{"formula": "copper dialuminide (CuAl₂)", "sg": "I4/mcm, tetragonal", "case": "Ta randomly substituted for Al, c = 11.9/100 per lattice site, or 18% relative to Al sites only", "xc": "DFT-PBEsol", "density [g/cm³]": 6.58, "volume change from the perfect crystal with as many sites (uncertain by 0.5 points or more) [%]": 0.2}
{"formula": "aluminium (Al)", "sg": "Fm3̄m, cubic", "case": "Cu randomly substituted for Al, 12.0 for every 100 atomic sites of the perfect crystal", "xc": "DFT-PBEsol", "density [g/cm³]": 3.36, "volume change from the perfect crystal with as many sites (uncertain by 0.5 points or more) [%]": -4.4}